DFT results

* Fe₂UO₆ (space group P-31m): HSE06 theoretical minimum direct band gap 3.18 eV
* V₄CuGa₃ (space group P-4m2): r²SCAN volume 13.9 A^3/atom
* Mn2WAl (space group Fm-3m): r2SCAN+rVV10 ρ 9.42 g/cm³, cohesive energy per atom 4.84 eV atom⁻¹, N(EF) 0.376 per eV per atom
* W₂MoN₆ (space group R32): r²SCAN net magnetization 0.00 Bohr magnetons per atom
* Hg₂Te (space group P3₁21): r2SCAN+rVV10 volume 30.3 A^3/atom
* Cu₂Co₅O₈ (space group P-3m1): r2SCAN+U max. atomic moment 2.10 μ_B, volume magnetization μ0M 0.38 T, absolute spin polarisation at the Fermi level 100 %, energy of the lowest non-ferromagnetic order relative to the ferromagnetic state 174.5 meV per magnetic atom
* SrSnGeO₅ (space group Pbam): r²SCAN net magnetization 0.00 Bohr magnetons per atom
* Sr2YCoO5 (space group Pnma): r2SCAN+U volume 15.3 A^3/atom
* LiCd₂GaTe₄ (space group I-42m), light: sun, lifetime: 1, gap: HSE06, bands: semilocal: HSE06, with r2SCAN's spin-orbit correction theoretical bandgap of the PV cell absorber 1.90 eV
* YThCrCoSi₄ (space group Pmmn): r²SCAN ρ 6.46 g/cm³, energy relative to competing phases 3 meV/atom, cohesive energy per atom 5.30 eV atom⁻¹, N(EF) 0.34 per eV per atom
* NdAlBi₂ (space group Cmcm): r2SCAN+rVV10 formation energy -0.56 eV atom⁻¹
* AgMnSbO₄F₂ (space group P-1): r2SCAN+U+rVV10 volume 13.6 A^3/atom